According to r2SCAN meta-GGA, O4 Sr1 Tm2 in Pnma has an electric field gradient Vzz at Sr of -2.85 ×10²¹ V/m², a Sr-site field-gradient asymmetry parameter of 0.31, a magnitude of the Sr quadrupole coupling constant of 21.0 MHz and a maximum strontium nuclear quadrupole resonance (NQR) frequency of 3.48 MHz.

At the r2SCAN+rVV10 level, K4BaV2S8 in Ibam shows an electric field gradient Vzz at Ba of 3.31 ×10²¹ V/m², a Ba-site field-gradient asymmetry parameter of 0.72, a magnitude of the Ba quadrupole coupling constant of 18.9 MHz, a maximum barium nuclear quadrupole resonance (NQR) frequency of 10.2 MHz, an electric field gradient Vzz at V of 1.18 ×10²¹ V/m² and a V-site field-gradient asymmetry parameter of 0.95.

According to r2SCAN meta-GGA, Li4BiSc3S8 in R-3m has an electric field gradient Vzz at Bi of -2.52 ×10²¹ V/m², a Bi-site field-gradient asymmetry parameter of 0.00, a magnitude of the Bi quadrupole coupling constant of 25.7 MHz, a maximum bismuth nuclear quadrupole resonance (NQR) frequency of 4.28 MHz, an electric field gradient Vzz at Sc of -0.60 ×10²¹ V/m² and a Sc-site field-gradient asymmetry parameter of 0.66.

According to r2SCAN+rVV10, K2NbBr6 in P21/c has an electric field gradient Vzz at K of 0.53 ×10²¹ V/m², a K-site field-gradient asymmetry parameter of 0.53, a magnitude of the K quadrupole coupling constant of 0.769 MHz, a maximum potassium nuclear quadrupole resonance (NQR) frequency of 0.402 MHz, an electric field gradient Vzz at Nb of 11.5 ×10²¹ V/m² and a Nb-site field-gradient asymmetry parameter of 0.98.

At the r2SCAN+U level, Cs4 La1 Np3 O12 in I4/mmm shows an electric field gradient Vzz at Cs of 8.79 ×10²¹ V/m², a Cs-site field-gradient asymmetry parameter of 0.54, a magnitude of the Cs quadrupole coupling constant of 0.729 MHz, a maximum cesium nuclear quadrupole resonance (NQR) frequency of 0.151 MHz, an electric field gradient Vzz at La of 7.53 ×10²¹ V/m² and a La-site field-gradient asymmetry parameter of 0.00.

At the r2SCAN meta-GGA level, In1 Pd2 Y2 in P4/mbm shows an electric field gradient Vzz at Y of 3.98 ×10²¹ V/m², an Y-site field-gradient asymmetry parameter of 0.15, an electric field gradient Vzz at Pd of 12.4 ×10²¹ V/m², a Pd-site field-gradient asymmetry parameter of 0.30, a magnitude of the Pd quadrupole coupling constant of 198 MHz and a maximum palladium nuclear quadrupole resonance (NQR) frequency of 58.2 MHz.

At the r2SCAN meta-GGA level, Ni6IrZn2 in C2/m shows an electric field gradient Vzz at Zn of 3.72 ×10²¹ V/m², a Zn-site field-gradient asymmetry parameter of 0.83, a magnitude of the Zn quadrupole coupling constant of 11.0 MHz and a maximum zinc nuclear quadrupole resonance (NQR) frequency of 2.98 MHz.

According to r2SCAN+rVV10, Np1 Te8 Tl4 Y3 in R-3m has an electric field gradient Vzz at Y of -0.37 ×10²¹ V/m² and an Y-site field-gradient asymmetry parameter of 0.23.